First-principles data

Compound & Space group & System & Theory & Result \\
\hline
monoclinic lithium zinc germanate & Pc, monoclinic & substitutional nitrogen on the oxygen site (site 3 of 4), 12.5% N & DFT (PBEsol) & lattice constant a 5.052 Å; lattice constant b 5.498 Å; lattice constant c 8.158 Å; mean distance from the doped site to its 4 nearest neighbours 1.980 Å; change in volume per atom 1.459 % \\
tetragonal SnGeO4 & P-421m, tetragonal & (100) face, 6.9 Å film & PBE+D3(BJ) & calculated smallest direct gap 1.745 eV \\